Calculated properties

At the PBEsol ΔSCF on r2SCAN+rVV10 geometries level, a C atom (in CO; bonded to O, and to Si and Ge of the surface) of reacted CO (inserted into a surface Ge-Si bond) on Si0.5Ge0.5(100), with OH on each dimer's Si and H on its Ge, on alternate sides of the row (coverage 0.82 per nm²) (remark: not checked against measurements; one random arrangement of the alloy; other products may be lower; less sure, as electrons probably drifted into a level that the hole pulls down) shows a core-level C 1s binding-energy shift (relative to C bonded to O in gaseous CO) of -6.53 eV.
At the r2SCAN ΔSCF on r2SCAN+rVV10 geometries level, a C atom (bonded to 3 H and N; one of 8 alike) of intact adsorbed Hf(NMe2)4 on bare Rh(111) surface (coverage 1.01 per nm²) (remark: not checked against measurements) shows a core-level C 1s binding-energy shift (relative to C bonded to 3 H and N in gaseous Hf(NMe2)4, a mean over 8 such atoms, after adding the adsorbate-free surface's work function) of -0.37 eV, an initial-state part of the C 1s shift (relative to C bonded to 3 H and N in gaseous Hf(NMe2)4, a mean over 8 such atoms, after adding the adsorbate-free surface's work function) of 1.96 eV and a final-state (screening) part of the C 1s shift (relative to C bonded to 3 H and N in gaseous Hf(NMe2)4, a mean over 8 such atoms, after adding the adsorbate-free surface's work function) of -2.33 eV.
According to PBEsol ΔSCF on r2SCAN+rVV10 geometries, a C atom (in C12H31GaN3; bonded to 2 H, N and C; C-N 1.49 Å, C-C 1.51 Å; one of 2 alike) of reacted Ga(NEt2)3 (turned into C12H31GaN3 (with H from the slab, on O)) on OH-terminated α-cristobalite SiO2(101) bearing 4.9 single Si–OH groups per square nanometer (coverage 0.61 per nm²) (remark: not checked against measurements; other products may be lower) has a core-level C 1s binding-energy shift (relative to C bonded to 2 H, N and C in gaseous Ga(NEt2)3) of 0.81 eV.
At the HSE06 ΔSCF on r2SCAN+rVV10 geometries level, a C atom (bonded to 3 H and C; one of 2 alike) of intact adsorbed iPrOH on hydroxyl-covered monoclinic ZrO2(-111) with a bridging OH density of 4.5 × 10¹⁴ cm⁻² (coverage 0.75 per nm²) (remark: not checked against measurements; a bond of the surface opens) shows a core-level C 1s binding-energy shift (relative to C bonded to 3 H and C in gaseous iPrOH, a mean over 2 such atoms) of -0.79 eV.
According to HSE06 ΔSCF on r2SCAN geometries, Ti on Si's site next to interstitial H in 4H-SiC in P63mc (4H polytype, charge +1, on the Si site with 4 C at 1.88 to 1.89 Å, atom: C with 1 H at 1.08 Å and 3 Si at 1.87 Å, 1.1 Å from the defect) (remark: such values missed their lab check; it made C-H's shift too negative) has a core-level C 1s binding-energy shift (relative to the same site in the perfect crystal) of 0.81 eV and a core-level C 1s binding-energy shift (relative to the mean over C's sites in the perfect crystal) of 0.84 eV.
According to HSE06 ΔSCF on r2SCAN+rVV10 geometries, a C atom (in CH3Ga; bonded to 3 H and Ga) of reacted GaMe3 (split into CH3Ga (on N) and 2 × CH3 (on Si)) on bare β-Si3N4 (10-10) surface (coverage 0.76 per nm²) (remark: not checked against measurements; other products may be lower) has a core-level C 1s binding-energy shift (relative to C bonded to 3 H and Ga in gaseous GaMe3) of 1.03 eV.
At the r2SCAN ΔSCF on r2SCAN+rVV10 geometries level, a C atom (in C6H16NSi; bonded to H, 2 C and N; one of 2 alike) of reacted SiH3(NiPr2) (split into C6H16NSi (on Ga and N) and H (on Ga)) on bare GaN (10-10) substrate (coverage 1.01 per nm²) (remark: not checked against measurements; other products may be lower) shows a core-level C 1s binding-energy shift (relative to C bonded to H, N and 2 C in gaseous SiH3(NiPr2)) of 0.08 eV, an initial-state part of the C 1s shift (relative to C bonded to H, N and 2 C in gaseous SiH3(NiPr2)) of 1.41 eV and a final-state (screening) part of the C 1s shift (relative to C bonded to H, N and 2 C in gaseous SiH3(NiPr2)) of -1.33 eV.
At the HSE06 ΔSCF on r2SCAN+rVV10 geometries level, a C atom (in C8H18N2Ni; bonded to 2 N and C) of the adsorbed product of the step Si-H* + Ni(iPr-amd)2 → Si-Ni(iPr-amd)* + HiPr-amd (iPr-amd = N,N'-diisopropylacetamidinato) on Si(100)-(2×1) with the dangling bond of every dimer atom saturated by one H (coverage 0.85 per nm²) (remark: not checked against measurements; the product may have lower forms; less sure, as electrons probably drifted into a level that the hole pulls down) shows a core-level C 1s binding-energy shift (relative to C bonded to 4 H in gaseous CH4) of 0.55 eV.
At the r2SCAN ΔSCF on r2SCAN+rVV10 geometries level, a C atom (bonded to 3 H and C; one of 4 alike) of intact adsorbed Si(OEt)4 on Mo(110) slab with a p(2×1) array of O adatoms in threefold-coordinated hollows (½ monolayer) (coverage 0.89 per nm²) (remark: not checked against measurements; at best metastable, as a reacted form is lower; the hole is probably overscreened in this small cell) shows a core-level C 1s binding-energy shift (relative to C bonded to 3 H and C in gaseous Si(OEt)4, after adding the adsorbate-free surface's work function) of -0.15 eV and a final-state (screening) part of the C 1s shift (relative to C bonded to 3 H and C in gaseous Si(OEt)4, after adding the adsorbate-free surface's work function) of -1.28 eV.
At the PBEsol ΔSCF on r2SCAN+rVV10 geometries level, a C atom (bonded to 3 H and C; one of 4 alike) of intact adsorbed SiH2(NEt2)2 on hydroxylated monoclinic HfO2 (-111) facet with 2.3 terminal OH and 2.3 μ-OH groups per nm² (coverage 0.57 per nm²) (remark: not checked against measurements) shows a core-level C 1s binding-energy shift (relative to C bonded to 3 H and C in gaseous SiH2(NEt2)2) of -0.75 eV.
According to r2SCAN ΔSCF on r2SCAN+rVV10 geometries, a C atom (bonded to N and 2 C, and to La of the surface) of intact adsorbed aniline on bare hexagonal La2O3(0001) (coverage 0.83 per nm²) (remark: not checked against measurements; a little less sure, as it converged slowly) has a core-level C 1s binding-energy shift (relative to C bonded to N and 2 C in gaseous aniline) of -0.38 eV and a final-state (screening) part of the C 1s shift (relative to C bonded to N and 2 C in gaseous aniline) of -1.19 eV.
According to HSE06 ΔSCF on r2SCAN+rVV10 geometries, a C atom (bonded to 3 H and N; one of 4 alike) of intact adsorbed Zr(NEtMe)4 on bare MgO (100) substrate (coverage 0.71 per nm²) (remark: not checked against measurements) has a core-level C 1s binding-energy shift (relative to C bonded to 3 H and N in gaseous Zr(NEtMe)4, a mean over 4 such atoms) of -0.85 eV.
According to RPBE ΔSCF on r2SCAN+rVV10 geometries, a C atom (bonded to H and 2 C; one of 5 alike) of intact adsorbed (benzene)(1,3-cyclohexadiene)ruthenium on (2×2)-O_hcp/Ru(0001) at θ_O = 0.25 (coverage 0.99 per nm²) (remark: not checked against measurements; partly dissociated, with a bond stretched by over 18%; at best metastable, as a reacted form is lower) has a core-level C 1s binding-energy shift (relative to C bonded to H, 2 C and Ru in gaseous Ru(C6H6)(chd), a mean over 6 such atoms, after adding the adsorbate-free surface's work function) of -1.22 eV.
According to r2SCAN ΔSCF on r2SCAN+rVV10 geometries, a C atom (in a molecule with no bond to the surface; bonded to O and Co; one of 6 alike) of intact adsorbed dicobalt hexacarbonyl tert-butylacetylene on hydroxylated α-Al2O3(0001) slab carrying 15.3 bridging OH groups per square nanometer of surface (coverage 0.73 per nm²) (remark: not checked against measurements; less sure, as electrons probably drifted into a level that the hole pulls down) has a core-level C 1s binding-energy shift (relative to C bonded to O and Co in gaseous CCTBA, a mean over 6 such atoms) of -0.93 eV and a final-state (screening) part of the C 1s shift (relative to C bonded to O and Co in gaseous CCTBA, a mean over 6 such atoms) of -0.71 eV.
According to RPBE ΔSCF on r2SCAN+rVV10 geometries, a C atom (in C7H9Ru; bonded to 3 C and Ru) of the adsorbed product of the step Ru(EtCp)2 → Ru(EtCp)* + EtCp* on O-covered Ir(111) (0.25 ML, fcc sites, 2×2) (coverage 0.98 per nm²) (remark: not checked against measurements; the product may have lower forms) has a core-level C 1s binding-energy shift (relative to C bonded to 3 C and Ru in gaseous Ru(EtCp)2, after adding the adsorbate-free surface's work function) of 0.26 eV.
At the PBEsol ΔSCF on HSE06 geometries level, an added C atom (bonded to 1 C at 1.47 Å and 3 Si at 1.78 to 1.84 Å; 6.6 Å into the 4H-SiC from the interface at the Si face (0001) of 4H-SiC) at interstitial C (charge -2; 6.6 Å into the 4H-SiC from the interface at the Si face (0001) of 4H-SiC) in a stack of SiO2 on the polar faces of 4H-SiC (remark: atoms' shifts narrowly missed their lab check; one small model of the interface) shows a core-level C 1s binding-energy shift (relative to the mean line inside the 4H-SiC without the defect) of -1.55 eV, an initial-state part of the C 1s shift (relative to the mean line inside the 4H-SiC without the defect) of -1.55 eV and a final-state (screening) part of the C 1s shift (relative to the mean line inside the 4H-SiC without the defect) of 0.00 eV.
According to r2SCAN ΔSCF on r2SCAN+rVV10 geometries, a C atom (in C2H6Ga; bonded to 3 H and Ga; C-Ga 1.97 Å) of reacted GaMe3 (split into C2H6Ga (on O) and CH3 (on Ga)) on bare β-Ga2O3(010) (coverage 0.73 per nm²) (remark: not checked against measurements; the surface is metastable, as it has a lower form; other products may be lower) has a core-level C 1s binding-energy shift (relative to C bonded to 3 H and Ga in gaseous GaMe3) of 0.34 eV, an initial-state part of the C 1s shift (relative to C bonded to 3 H and Ga in gaseous GaMe3) of 1.66 eV and a final-state (screening) part of the C 1s shift (relative to C bonded to 3 H and Ga in gaseous GaMe3) of -1.32 eV.
At the RPBE ΔSCF on r2SCAN+rVV10 geometries level, a C atom (in C4H12NSi; bonded to 3 H and Si, and to Ta of the surface) of reacted SiMe2(NMe2)2 (split into C4H12NSi (on Ta) and C2H6N (on Ta)) on bare θ-TaN(0001), ending in Ta (coverage 1.12 per nm²) (remark: not checked against measurements; the surface is metastable, as it has a lower form; other products may be lower) shows a core-level C 1s binding-energy shift (relative to C bonded to 3 H and Si in gaseous SiMe2(NMe2)2, after adding the adsorbate-free surface's work function) of -0.79 eV.
At the PBEsol ΔSCF on r2SCAN+rVV10 geometries level, a C atom (in C12H10Co2O6; bonded to O, C and 2 Co) of reacted dicobalt hexacarbonyl tert-butylacetylene (rearranged) on bare AlN (10-10) substrate (coverage 0.59 per nm²) (remark: not checked against measurements; other products may be lower; less sure, as electrons probably drifted into a level that the hole pulls down) shows a core-level C 1s binding-energy shift (relative to C bonded to O and Co in gaseous CCTBA, a mean over 6 such atoms) of -2.01 eV.
According to RPBE ΔSCF on r2SCAN+rVV10 geometries, a C atom (in a molecule with no bond to the surface; bonded to 2 H, N and C; one of 3 alike) of intact adsorbed NEt3 on bare Cu(111) surface (coverage 1.14 per nm²) (remark: not checked against measurements; a charge-transfer final state, so the main line may lie higher) has a core-level C 1s binding-energy shift (relative to C bonded to 2 H, N and C in gaseous NEt3, after adding the adsorbate-free surface's work function) of -1.03 eV.
According to r2SCAN ΔSCF on r2SCAN+rVV10 geometries, a C atom (bonded to H and 2 C; one of 4 alike) of intact adsorbed ZrCp(NMe2)3 on Si-terminated bare CoSi2(111) surface (outermost trilayer Si-Co-Si) (coverage 0.91 per nm²) (remark: not checked against measurements; partly dissociated, with a bond stretched by over 18%; the hole is probably overscreened in this small cell; a charge-transfer final state, so the main line may lie higher) has a core-level C 1s binding-energy shift (relative to C bonded to H, 2 C and Zr in gaseous ZrCp(NMe2)3, after adding the adsorbate-free surface's work function) of -0.69 eV and a final-state (screening) part of the C 1s shift (relative to C bonded to H, 2 C and Zr in gaseous ZrCp(NMe2)3, after adding the adsorbate-free surface's work function) of -1.28 eV.
At the PBEsol ΔSCF on r2SCAN+rVV10 geometries level, a C atom (in C2H6N; bonded to 3 H and N; one of 2 alike) of the adsorbed product of the step Ti(NMe2)4 → Ti(NMe2)3* + NMe2* on bare Co(0001) surface (coverage 1.19 per nm²) (remark: not checked against measurements; the product may have lower forms) shows a core-level C 1s binding-energy shift (relative to C bonded to 3 H and N in gaseous Ti(NMe2)4, a mean over 8 such atoms, after adding the adsorbate-free surface's work function) of -0.66 eV.
According to HSE06 ΔSCF on r2SCAN+rVV10 geometries, a C atom (in C4H12HfN2; bonded to 3 H and N; C-N 1.46 Å) of the adsorbed product of the step Hf(NMe2)3* → Hf(NMe2)2* + NMe2* (earlier: Hf(NMe2)4 dissociates at its bond to NMe2) on ZnO(10-10) (wurtzite, clean surface) (coverage 0.75 per nm²) (remark: not checked against measurements; bonds had lengthened beforehand, which the equation doesn't show; the product may have lower forms) has a core-level C 1s binding-energy shift (relative to C bonded to 3 H and N in gaseous Hf(NMe2)4, a mean over 8 such atoms) of 0.29 eV.
At the r2SCAN ΔSCF on r2SCAN+rVV10 geometries level, a C atom (bonded to 3 H and C; 3.8 Å above the adsorbate-free surface's top heavy atom; one of 2 alike) of intact adsorbed SiH2(NEt2)2 on bare, unpassivated NiSi(010) (space group No. 62, Pnma setting, b shortest) (coverage 0.44 per nm²) (remark: not checked against measurements; the thin slab distorts; the surface is metastable, as it has a lower form) shows a core-level C 1s binding-energy shift (relative to C bonded to 3 H and C in gaseous SiH2(NEt2)2, after adding the adsorbate-free surface's work function) of -0.64 eV, an initial-state part of the C 1s shift (relative to C bonded to 3 H and C in gaseous SiH2(NEt2)2, after adding the adsorbate-free surface's work function) of 0.87 eV and a final-state (screening) part of the C 1s shift (relative to C bonded to 3 H and C in gaseous SiH2(NEt2)2, after adding the adsorbate-free surface's work function) of -1.51 eV.
According to CCSD(T) with a fixed core hole on r2SCAN+rVV10 geometries, a C atom (bonded to 3 H and Al; one of 3 alike) of gaseous trimethylaluminium (AlMe3) (isolated molecule) (remark: its lab check passed, but lacked some of these elements) has a core-level C 1s binding-energy shift (relative to C bonded to 4 H in gaseous CH4) of -1.41 eV.
According to PBEsol ΔSCF on r2SCAN+rVV10 geometries, a C atom (bonded to 3 H and O; one of 4 alike) of intact adsorbed Hf(OMe)4 on (111)-oriented TiN with one NH on every N site of the next growth layer (coverage 1.08 per nm²) (remark: not checked against measurements; an idealized termination; the hole is probably overscreened in this small cell) has a core-level C 1s binding-energy shift (relative to C bonded to 3 H and O in gaseous Hf(OMe)4, after adding the adsorbate-free surface's work function) of -3.20 eV.
According to RPBE ΔSCF on r2SCAN+rVV10 geometries, a C atom (in CH2O; bonded to 2 H and O, and to Al of the surface) of the adsorbed product of the step OMe* → H2C=O* + H* (earlier: OMe is adsorbed alone) on bare Al(111) surface (coverage 0.91 per nm²) (remark: not checked against measurements; the product may have lower forms) has a core-level C 1s binding-energy shift (relative to C bonded to 3 H and O in gaseous MeOH, after adding the adsorbate-free surface's work function) of -3.62 eV.